First-principles data

Crystal & Space group & Case & Method & r2SCAN+U photon energy of the ²E_g → ⁴A_2g line of tetravalent manganese [eV] \\
\hline
LiInW2O8 & C2/c & - & r2SCAN+U, scaled to measurement & 1.83 \\
tetragonal TaO(PO4) & - & - & r2SCAN+U, scaled to measurement & 1.61 \\
CsKZrO3 & C2/m & - & r2SCAN+U, scaled to measurement & 2.01 \\
LiSr3SbO6 & R-3c & - & r2SCAN+U, scaled to measurement & 1.83 \\
NaRa3SbO6 & R-3c & ion: Mn4+ & r2SCAN+U, scaled to measurement & 1.88 \\
RbInW2O8 & P-3m1 & - & r2SCAN+U, scaled to measurement & 1.73 \\
MgScAlO4 & P2/m & - & r2SCAN+U, scaled to measurement & 1.91 \\
monoclinic AlNbO4 & - & - & r2SCAN+U, scaled to measurement & 1.85 \\